Simulation summary

Task: estimate the rev-vdW-DF2 result for the surface reaction CCHCHCHO_ads → CCHCHCO_ads + H_ads on single-crystal Ru(10-11).
Answer: TS C···H distance (bond cleavage) 1.44 angstrom, imaginary frequency of the transition state (magnitude, rigid slab) 679 cm⁻¹, net charge on the adsorbate at the saddle point (Bader partitioning) -1.20 e and zero-point energy correction to the forward activation energy -0.14 eV

Q: What does r2SCAN on r2SCAN+rVV10 geometries give for an F atom (in CHF2; bonded to C; one of 2 alike) of reacted CF2 (turned into CHF2 (with H from the slab, on Si)) on H–Si(110) (one Si–H bond per top-layer atom) (adsorbed at an areal density of 0.80/nm²) (remark: other products may be lower)?
A: The Q_Bader of F (ground state) is -0.67 e, the Bader charge of F with the core hole (hole charge included) is 0.05 e and the increase in the adsorbate's Bader electron population with the core hole (an overestimate of the charge transfer) is 0.25.

Q: What does HSE06 (relaxed in HSE06) give for interstitial H in amorphous In-Ga oxide (In:Ga = 2:1) (180-atom sample no. 8, Fermi level at the conduction band minimum, against ½H2) (remark: a learned potential made the glass; not checked against measurements; includes a lasting rearrangement of the glass)?
A: The formation energy of the charge -1 defect at its most stable site as an OH group with two electrons trapped alongside is 0.42 eV.

Task: estimate the HSE06 result for wurtzite-structure GaN with 33.3% of its cation sites occupied by La (fully relaxed Ga32La16N48 supercell, one special quasi-random structure) (remark: this method missed its lab check).
Answer: calculated E_gap (counting any defect levels) 2.28 eV

Task: estimate the r²SCAN result for an N vacancy with added H near the interface of pseudomorphic Al0.25Ga0.75N on GaN(0001) (interface 1 (Al0.25Ga0.75N on Ga-polar GaN(0001)), 1.6 Å into the GaN) (remark: one site in one model; its depth differs with its charge; not checked against measurements).
Answer: binding energy of H relative to a free H atom (positive if bound), charge state +1 before and after binding 1.38 eV

Task: estimate the CCSD(T)//ωB97X-D3(BJ) result for dissociative electron capture by gaseous SnH2F to give SnH2⁻ and atomic fluorine (remark: not checked against measurements).
Answer: thermochemical threshold Eth(0 K) 2.68 eV

Task: estimate the r²SCAN result for one H sitting in an O vacancy of amorphous In-Zn oxide having In:Zn = 1:5 (site mean, EF set to the CBM, μ values = ½E(O2) and ½E(H2)) (remark: a learned potential made the glass; not checked against measurements; some of its traps are shallow in r2SCAN, and may ionise in a larger cell).
Answer: formation energy of the defect in the -1 charge state 4.86 eV

Q: What does transition-state theory with Eckart tunneling on PBE0-D3(BJ)//ωB97X-D3(BJ) give for the gas-phase ligand exchange IrCp(CO)2 + AlH3 → IrH(CO)2 + AlH2Cp (remark: not checked against measurements; in ωB97M-V at 300 °C it's limited by the products' separation, so only an upper bound; one step's saddle wasn't found in DFT)?
A: The base-10 logarithm of the limiting high-pressure rate constant k∞ in cm³ molecule⁻¹ s⁻¹ at 100 °C is -22.5, the base-10 logarithm of the limiting high-pressure rate constant k∞ in cm³ molecule⁻¹ s⁻¹ at 200 °C is -19.2, the base-10 logarithm of the limiting high-pressure rate constant k∞ in cm³ molecule⁻¹ s⁻¹ at 300 °C is -17.2 and the base-10 logarithm of the limiting high-pressure rate constant k∞ in cm³ molecule⁻¹ s⁻¹ at 400 °C is -16.3.

Task: estimate the r²SCAN result for Cr_Al at the (110) APB in nickel monoaluminide in Pm-3m (shift vector 1/2[1-11], laterally offset from the ideal fault structure).
Answer: local magnetic moment on Cr in the site adjacent to the fault plane 3.04 μ_B and m_Cr away from the fault (bulk-like site) 3.05 μ_B

Task: estimate the r2SCAN-D4/SMD//B3LYP-D4 result for the aqueous cleavage of the Si-H bond of Si(OH)-H on an edge of a ten-atom cage cut from silicon and capped with H, as on a (100) face (a cluster model of silicon) by HF (3 further explicit waters, etchant at 1 mol/L, associative path) (remark: this method missed its lab check; the change with temperature is unreliable).
Answer: log10 of the reaction rate per bond in 1/s from the Eyring equation at 80 °C with 1 M etchant 4.1

Task: estimate the PBEsol result for a 5-atom Ir cluster on bare β-Mo2N(001) (lowest form found, unreacted with the surface) (remark: the same calculation in r2SCAN+rVV10 missed its lab check; rests on an intact structure that is metastable against reacting with the surface).
Answer: energy gain per atom on clustering of isolated adatoms (positive if clustering is favourable) 0.21 eV, adatom detachment energy (one atom, final state an isolated adatom) 0.47 eV, formation energy per atom relative to the bulk metal 0.95 eV, cluster binding energy per atom with respect to atoms in vacuum (> 0 if bound) 7.42 eV and energy to split into supported clusters of 3 and 2 atoms 1.68 eV

Task: estimate the HSE06 + Boltzmann transport with a constant mean free path result for NbBe3 in R-3m (r2SCAN-relaxed structure) (remark: not checked against measurements).
Answer: relative resistivity change in a transverse magnetic field (orbital effect, averaged over three axes, B times mean free path of 100 T nm) 1.7 %, relative resistivity change in a transverse magnetic field (orbital effect, averaged over three axes, B times mean free path of 1000 T nm) 58 %, orbital contribution to the longitudinal magnetoresistance at Bλ = 100 T nm, averaged over x, y and z 0.98 % and orbital contribution to the longitudinal magnetoresistance at Bλ = 1000 T nm, averaged over x, y and z 26 %

Task: estimate the HSE06 result for nitrogen on the oxygen site (NO) in monoclinic hafnia (oxygen site having 3 hafnium neighbours, mean distance 2.08 Å, excess of spin-up over spin-down worth 1 μB at charge +4 and 0 μB at charge +3, charge +4 relaxed to a metastable form) (remark: it has rearranged away from the named sites; one charge is never the lowest (negative U); the host also self-traps holes; such energies were too low in their lab check).
Answer: vertical optical transition energy for hole ionization at q = +4 2.56 eV

Q: What does HSE06 on r2SCAN geometries give for an O atom (bonded to 1 In, 1 Ga and 1 Zn; 3.93 Å from the defect) at interstitial H (charge +1; as a hydroxyl; nearest metals Zn at 2.4 Å, In at 2.6 Å, Zn at 2.6 Å, Ga at 2.7 Å and In at 2.8 Å) in amorphous 2:1:1 indium-gallium-zinc oxide (remark: such values missed their lab check; a learned potential made the glass; includes a lasting rearrangement of the glass)?
A: The ¹⁷O quadrupolar coupling constant C_Q is 6.10 MHz.

Q: What does ωB97M-V//PBE0-D3(BJ) give for the gas-phase reaction Ir(iPr-amd)(C2H4)2 → Ir(C2H4)2 + iPr-amd (iPr-amd: N,N'-diisopropylacetamidinato) (remark: not checked against measurements; unsure, as CCSD(T) disagrees)?
A: The ΔH_diss(298 K) of the bond is 326.5 kJ mol⁻¹, the reaction Gibbs free energy at 298 K and 1 bar is 261 kJ mol⁻¹, the reaction Gibbs free energy at 500 K and 1 bar is 215 kJ mol⁻¹ and the reaction Gibbs free energy at 700 K and 1 bar is 170 kJ mol⁻¹.

Q: What does B3LYP-D4/C-PCM give for the aqueous cleavage of the Si-N bond of Si(OPO(OH)2)(OH)2-NHSiH3 (a cluster model of nitride in phosphoric acid) by HF with H3O⁺ (3 additional explicit water molecules, 1 M preassociated etchant, associative pathway) (remark: this method missed its lab check; ωB97M-V's Si-N barriers are far below those from measured etch rates)?
A: The free energy difference at 25 °C between the two points that fix the ωB97M-V barrier (upper minus lower) is 15.8 kJ mol⁻¹.